Computed values

HfNbFe$_{3}$Ru in R3m, No. 160 by PBEsol → formation energy from the elements -0.24 eV per atom
FeCoB in Ima2 by r2SCAN → magnetic moment per atom 1.24 μB/atom
MgZr$_{2}$CN$_{2}$ in R3m, No. 160 by r2SCAN → bulk modulus 190 GPa
Be$_{2}$GeON$_{2}$ in P2$_{1}$, No. 4 by r2SCAN → D$_{calc}$ 4.37 g/cm^3, signed distance to the hull of all other phases (positive above) 67 meV/atom, cohesive energy (E$_{coh}$) 5.42 eV per atom
Ca$_{7}$LaCo$_{8}$N$_{8}$ in I$\bar{4}$m2, No. 119 by r2SCAN → shear modulus 54 GPa, E-modulus 138 GPa
CoNi$_{2}$Zn$_{2}$P$_{2}$S$_{2}$ in Pmm2, No. 25 by r²SCAN+rVV10 → maximum atomic magnetic moment μ$_{max}$ 1.56 μ_B, volume magnetization μ$_{0M}$ 0.00 T, abs(P(E$_{F}$)) 0.00 %, energy advantage of parallel spin alignment over the best alternative arrangement -25 meV per magnetic atom
Cr$_{4}$Al in R$\bar{3}$m, No. 166 by r2SCAN → maximum atomic magnetic moment μ$_{max}$ 2.48 μ_B, volume magnetization μ$_{0M}$ 0.00 T, energy advantage of parallel spin alignment over the best alternative arrangement -300 meV per magnetic atom
ZnHfRuO$_{6}$ in P6$_{3}$22, No. 182 by r2SCAN → maximum atomic magnetic moment μ$_{max}$ 1.13 μ_B, volume magnetization μ$_{0M}$ 0.23 T, abs(P(E$_{F}$)) 100 %, energy advantage of parallel spin alignment over the best alternative arrangement 20 meV per magnetic atom
InAlSi$_{2}$S$_{6}$ in P1, No. 1 by HSE06 → calculated band gap E$_{g}$ 3.85 eV
Mn$_{7}$C in Cmmm, No. 65 by r2SCAN → D$_{calc}$ 6.14 g/cm^3, signed distance to the hull of all other phases (positive above) 19 meV/atom, cohesive energy (E$_{coh}$) 3.80 eV per atom, total density of states (TDOS) at E$_{F}$ 0.58 per eV per atom
Al$_{3}$VO$_{7}$ in R3, No. 146, (0001) facet by r2SCAN (remark: may be polar) → surface energy per unit area 1.66 J/m²
GeW2O7 in P-1 by r²SCAN+U+rVV10 → maximum atomic magnetic moment μ$_{max}$ 0.44 μ_B, volume magnetization μ$_{0M}$ 0.09 T, abs(P(E$_{F}$)) 100 %, energy advantage of parallel spin alignment over the best alternative arrangement 6 meV per magnetic atom
HfPd6Ga in P4/mmm by r2SCAN → atomic volume 15.3 A^3/atom
(AsF$_{3}$)(BF$_{3}$) in P2$_{1}$/c, No. 14 by r²SCAN+rVV10 → formation energy from the elements -2.66 eV per atom
Ca$_{3}$NbO$_{5}$ in P1, No. 1 by r2SCAN → magnetic moment per atom 0.00 μB/atom
NiZn$_{2}$Al in P2$_{1}$/m, No. 11 by r2SCAN → D$_{calc}$ 6.60 g/cm^3, signed distance to the hull of all other phases (positive above) 38 meV/atom, cohesive energy (E$_{coh}$) 3.12 eV per atom, total density of states (TDOS) at E$_{F}$ 0.26 per eV per atom
pure-silica chabazite (silicon(IV) oxide), (0001) facet by r²SCAN+rVV10 → surface energy per unit area 0.68 J/m² [measured: SiO2 (amorphous): mean surface energy = 0.27 J/m² (surface enthalpy)]
Ag2TaNbTe5 in P-1 by r²SCAN+rVV10 → D$_{calc}$ 8.14 g/cm^3, signed distance to the hull of all other phases (positive above) 43 meV/atom, cohesive energy (E$_{coh}$) 4.09 eV per atom, total density of states (TDOS) at E$_{F}$ 0.31 per eV per atom
AlTiSe$_{3}$ in P2$_{1}$/m, No. 11 by r²SCAN+rVV10 (remark: the magnetic order is undecided) → maximum atomic magnetic moment μ$_{max}$ 0.81 μ_B, volume magnetization μ$_{0M}$ 0.10 T, abs(P(E$_{F}$)) 100 %, energy advantage of parallel spin alignment over the best alternative arrangement 1 meV per magnetic atom
HfP2Se7 in P1 by r²SCAN+rVV10 → magnetic moment per atom 0.00 μB/atom
niobium dinitride in I4/mmm, No. 139 by r2SCAN → D$_{calc}$ 5.73 g/cm^3, signed distance to the hull of all other phases (positive above) 196 meV/atom, cohesive energy (E$_{coh}$) 6.10 eV per atom, total density of states (TDOS) at E$_{F}$ 0.51 per eV per atom
Ba$_{4}$IrO$_{6}$(O$_{2}$) in C2/m, No. 12 by r2SCAN → atomic volume 15.9 A^3/atom
arsenic(V) chloride in P4/nmm, No. 129 by HSE06 → calculated band gap E$_{g}$ 2.52 eV
ThMn$_{3}$Ga$_{2}$ in P6/mmm, No. 191 by r2SCAN → D$_{calc}$ 8.17 g/cm^3, signed distance to the hull of all other phases (positive above) 85 meV/atom, cohesive energy (E$_{coh}$) 3.86 eV per atom, total density of states (TDOS) at E$_{F}$ 0.70 per eV per atom